Ge3SiO8 (R-3) (+1.6% uniaxial strain along [1-100], other dimensions held) was studied in DFT-PBEsol, where its CBM effective mass equals 0.19 m_0.

Within DFT-PBEsol, a sheet of Sn2GeSe6 is found to have a unit-cell edge length a of 6.460 Å, an average nearest-neighbor distance ⟨d_NN⟩ of 2.601 Å, a separation of the outermost nuclei along the surface normal of 3.115 Å, a minimum first-shell distance around Sn of 2.703 Å and a distance from tin to the furthest atom in its first coordination sphere of 2.703 Å.

Within DFT-r2SCAN, trigonal Nb₃CN₂ (P3̄m1) ((0001) biaxial strain, ε = +2.4%) is found to have a density of states N(E) averaged over approximately E_F ± 0.2 eV of 0.470 states/eV per atom.

tetragonal Al₂ScF₉ (P4/mmm) (fixed GaAl₂F₉ cell) was studied in DFT-PBEsol (remark: doubtful), where its average nearest-neighbor distance ⟨d_NN⟩ equals 1.798 Å and its average of the 6 shortest interatomic distances from the Sc site equals 1.884 Å.

monoclinic CrNaSe₂ (C2/m) was studied in DFT-PBE (remark: not the ground state; doubtful), where its CBM effective mass equals 0.50 m_0.

cubic NiCo₃ (Pm3̄m) was studied in DFT-PBEsol, where its density of states N(E) averaged over approximately E_F ± 0.2 eV equals 1.088 states/eV per atom, its Fermi velocity averaged over the Fermi surface equals 2.905 10⁵ m/s, its spin polarization around the Fermi energy equals -72.20 %, its largest on-site spin moment equals 1.648 Bohr magnetons and its total-energy difference E − E_P2/m equals 12.92 meV per atom.

monoclinic WPtSe₄ (P2/m) (fixed PtWS₄ cell) was studied in DFT-PBE, where its density of states N(E) averaged over approximately E_F ± 0.2 eV equals 0.608 states/eV per atom.

tetragonal In₂CuLiSe₄ (I4̄) was studied in DFT-r2SCAN, where its formation energy equals -0.80 eV per atom.

Within MACE-MPA-0 (machine-learned potential), Ba3GeS4 (Pm-3m) is found to have a formation energy of -1.49 eV per atom.

Within HSE06@PBE, orthorhombic MoW₂O₉ (Cmmm) is found to have a calculated bandgap energy of 1.87 eV.

Within DFT-r2SCAN, tetragonal FeMn₂CSn (P4/mmm) (under 2 GPa) is found to have a magnetic moment of 1.79 μ_B/atom.

Within r2SCAN+rVV10, WTe3O12 (Pmm2) (remark: doubtful) is found to have a density of states N(E) averaged over approximately E_F ± 0.4 eV of 0.173 states/eV per atom.

hexagonal ReTiS₂Se₂ (P6̄m2) was studied in rev-vdW-DF2, where its mass per unit volume equals 6.369 g/cm^3, its average nearest-neighbor distance ⟨d_NN⟩ equals 2.479 Å, its unit-cell edge length a equals 3.353 Å, its unit cell dimension c equals 12.22 Å and its average of the 6 shortest interatomic distances from the Ti site equals 2.542 Å.

Within PBE+D3(BJ), MoReS4 (P-6m2) is found to have a mean atomic volume of 16.9 Å^3/atom.

Within rev-vdW-DF2, trigonal ordered Hf₀.₅Zr₀.₅Se₁.₅Te₀.₅ (P3m1) is found to have a mean atomic volume of 26.3 Å^3/atom.

hexagonal Co₆MgGe₆ (P6/mmm) ((101̄0) in-plane biaxial strain of +1%, no out-of-plane cell relaxation) was studied in DFT (LDA), where its density of states N(E) averaged over approximately E_F ± 0.4 eV equals 0.668 states/eV per atom.

A 2D form of MnPSe₃ was studied in DFT-PBE (remark: not the ground state), where its average nearest-neighbor distance ⟨d_NN⟩ equals 2.322 Å, its separation of the outermost nuclei along the surface normal equals 3.408 Å, its unit-cell edge length a equals 6.401 Å and its average Se-site bond length (first coordination sphere) equals 2.221 Å.

Ir2PtNiSi4 (Pm) (-0.8% biaxial strain in the (100) plane) was studied in PET-OMAD-S (machine-learned potential), where its strain energy equals 1.866 meV per atom and its mean in-plane normal stress in the tension-positive convention equals -2.664 GPa.

Within PBE+D3(BJ), I-AuBr is found to have a directionally averaged hole effective mass (harmonic mean) of 0.418 m_0.

W3MoO12 (P4/mmm) (+1.2% biaxial strain in the (110) plane) was studied in DFT-PBEsol, where its mean atomic volume equals 14.0 Å^3/atom.

cubic CeS (Fm3̄m) was studied in MACE-MPA-0 (machine-learned potential), where its v_L (polycrystal) equals 4.598 km/s, its polycrystalline transverse sound velocity equals 2.669 km/s and its elastic Debye temperature θ_D equals 309.6 K.

Within DFT-r2SCAN, hexagonal In₂CuGeO₆ (P6̄m2) ((0001) biaxial strain, ε = -2.4%) is found to have a density of states N(E) averaged over approximately E_F ± 0.2 eV of 0.084 states/eV per atom, a spin polarization around the Fermi energy of -35.25 %, a largest on-site spin moment of 0.773 Bohr magnetons, a strain energy of 10.44 meV per atom and a mean in-plane normal stress in the tension-positive convention of -6.080 GPa.

Within GW (G0W0 from PBE), CuAu-I Al₀.₅Ga₀.₅As is found to have a calculated smallest valence-to-conduction band gap at the same k-point of 1.402 eV.

tetragonal MgAs₂O₆ (P4̄2₁m) was studied in MACE-MPA-0 (machine-learned potential), where its mean atomic volume equals 10.3 Å^3/atom.

trigonal HfSi₂C₃ (P3m1) was studied in rVV10, where its density of states N(E) averaged over approximately E_F ± 0.2 eV equals 0.301 states/eV per atom.

Within revPBE+D3(BJ), γ-Ge₃N₄ is found to have a mean atomic volume of 10.0 Å^3/atom.

Within DFT-PBEsol, tetragonal NiCo₅Ti₄ (P4/mmm) ((110) biaxial strain, ε = -0.5%) is found to have a spin polarization around the Fermi energy of -13.47 %, a strain energy of 0.646 meV per atom and a mean in-plane normal stress in the tension-positive convention of -1.834 GPa.

rhombohedral ScCuAsCl (R3m) (fixed CuAlAsCl cell) was studied in DFT (LDA) (remark: doubtful), where its Fermi velocity averaged over the Fermi surface equals 2.920 10⁵ m/s.

Within DFT-PBE, TaNiSi2 (I4/mmm) is found to have a density of states N(E) averaged over approximately E_F ± 0.2 eV of 0.794 states/eV per atom and a Fermi velocity averaged over the Fermi surface of 2.881 10⁵ m/s.

Within PET-OMat-S (machine-learned potential), trigonal SnTa (P3̄m1) is found to have a mean atomic volume of 24.6 Å^3/atom.

Within DFT (LDA), a 2D form of In₆TeS₂Se₃ (isotropic in-plane strain of +1.2%) is found to have a calculated bandgap energy of 1.11 eV.

trigonal ordered Mg₂Ge₀.₅Si₀.₅O₄ (P3m1) was studied in DFT-PBE, where its mean atomic volume equals 11.1 Å^3/atom.